Calculated properties

We ran optPBE-vdW on dihafnium sulfide in P6$_3$/mmc (uniaxially strained by +2.4% along [11$\bar{2}$0], zero transverse strain) and found that its lowest optical phonon at the zone centre (negative if imaginary) is 72.52 cm⁻¹.
We ran revTPSS on platinum monosulfide in P4$_2$/mmc (uniaxial strain ∥ [100]: -1.5%) and found that its energy relative to the unstrained cell is 1.814 meV/atom and its uniaxial stress, positive in tension is -2.055 GPa.
We ran r²SCAN on CsLiTe in P4/nmm and found that its energy of formation is -1.27 eV per atom.
When TiBiS$_2$ in P$\bar{6}$m2 (sheared by +3.6% between the [11$\bar{2}$0] and [0001] axes) is calculated with SCAN, the net moment is 0.23 μB per atom.
We ran vdW-DF-cx on Sn2TiSiO6 in R3 and found that its hole mass (harmonic mean over directions) is 0.437 m_e.
We ran GGA-PBEsol on TiV$_3$ in P4/mmm and found that its density of states within about 0.2 eV of the Fermi level is 1.953 states/eV per atom and its mean Fermi velocity is 3.110 10⁵ m/s.
When ScAsO3 in R3m is calculated with RS-DDH, the calculated smallest direct gap is 6.657 eV.
We ran PET-OMat-S (machine-learned potential) on RePd$_2$PtO$_6$ in Cmmm (remark: doubtful: it relaxed to a cell whose proportions differ from the given one's by over 8%; without LO-TO splitting) and found that its top optical phonon is 585 cm⁻¹.
We ran PBEsol+U on ZnHfS$_2$O in Cc and found that its mean electron mass is 0.67 electron masses.
We ran PET-OMat-S (machine-learned potential) on BaSr$_2$In in I4/mmm and found that its shear modulus (Hill average) is 7.65 GPa, its Young's modulus (Hill average) is 19.19 GPa, its elastic constant C11 is 29.52 GPa, its elastic constant C12 is 5.34 GPa, its elastic constant C13 is 8.62 GPa and its elastic constant C33 is 15.81 GPa.
We ran GGA-PBEsol on Y$_4$Hf$_3$ZrP$_4$ in C2/m and found that its volume is 20.0 Å³ per atom.
When TiNbCoSi2 in I-4m2 (at 2.5 GPa) is calculated with GGA-PBEsol, the density of states within about 0.2 eV of the Fermi level is 0.882 states/eV per atom, the spin polarisation near the Fermi level is 7.72 % and the largest spin moment on one atom is 1.035 μB.